Computed values

| Crystal | Space group | System | Method | Calculated Eg [eV] |
|---|---|---|---|---|
| Fe2Co2MnNi | No. 123 | lattice parameters set to Fe2Co2PtNi values | PBEsol | 0.00 |